Simulation summary

Au6InSr2 (Fm-3m) by HSE12 (remark: doubtful) → density of states within about 0.2 eV of the Fermi level 0.171 states/eV per atom